{"compound": "trigonal RbIn₂GaI₈", "space_group": "P3̄", "method": "r²SCAN+rVV10", "absolute value of eQV_zz/h at the indium nucleus [MHz]": 11.5, "In NQR frequency ν_NQR (highest line) [MHz]": 1.92, "gallium electric field gradient (Vzz) [×10²¹ V/m²]": -0.49, "Ga quadrupolar asymmetry parameter ηQ": 0.00, "absolute value of eQV_zz/h at the gallium nucleus [MHz]": 2.01, "Ga NQR frequency ν_NQR (highest line) [MHz]": 1.01}
{"compound": "tetragonal RhPt₄Zn₅", "space_group": "P4/mmm", "method": "r2SCAN meta-GGA", "PDOS(EF) of rhodium 4d orbitals per eV per atom of Rh": 0.30, "PDOS(EF) of platinum 5d orbitals per eV per atom of Pt": 0.28, "PDOS(EF) of zinc 3d orbitals per eV per atom of Zn": 0.009}
{"compound": "BaPtGeSi2", "space_group": "I4mm", "method": "r2SCAN meta-GGA", "imaginary dielectric function ε2 (interband only) at 0.5 eV": 68, "imaginary dielectric function ε2 (interband only) at 0.75 eV": 39, "imaginary dielectric function ε2 (interband only) at 1 eV": 33, "imaginary dielectric function ε2 (interband only) at 1.25 eV": 27, "imaginary dielectric function ε2 (interband only) at 1.5 eV": 16, "imaginary dielectric function ε2 (interband only) at 2 eV": 12}
{"compound": "rhombohedral Cs₃ThU₃Se₈", "space_group": "R3̄m", "method": "r²SCAN+rVV10", "DOS(EF) [per eV per atom]": 0.040}
{"compound": "orthorhombic PbLa₃VO₈", "space_group": "Cmcm", "method": "r²SCAN shifted to the HSE06 gap", "energy at which direct absorption first reaches 1 per micrometre [eV]": 4.02, "calculated absorption onset relative to the band gap [eV]": 0.12, "energy at which direct absorption first reaches 10 per micrometre [eV]": 4.19, "α_direct at λ = 589 nm [per μm]": 0.00, "ideal solar conversion efficiency of a 0.5 micron thick PV cell without phonon-assisted absorption [%]": 0.0}
{"compound": "tetragonal YZnSi", "space_group": "I4₁md", "method": "r2SCAN meta-GGA", "yttrium 4d occupation number per atom": 2.3, "DOS-weighted average of E − EF over occupied Y 4d states [eV]": -2.16, "zinc 3d occupation number per atom": 9.9, "DOS-weighted average of E − EF over occupied Zn 3d states [eV]": -7.69, "silicon 3p occupation number per atom": 3.6, "DOS-weighted average of E − EF over occupied Si 3p states [eV]": -2.71}
{"compound": "rhombohedral Tl₄UPu₃Te₈", "space_group": "R3̄m", "method": "r²SCAN+rVV10", "E_above_hull [meV atom⁻¹]": 0.0, "cohesive energy of the solid [eV per atom]": 3.91, "crystal density [g cm⁻³]": 8.20}
{"compound": "orthorhombic FeCoB", "space_group": "Fmmm", "method": "r2SCAN meta-GGA", "stiffness matrix element C44 [GPa]": 142, "stiffness matrix element C55 [GPa]": 164, "stiffness matrix element C66 [GPa]": 141}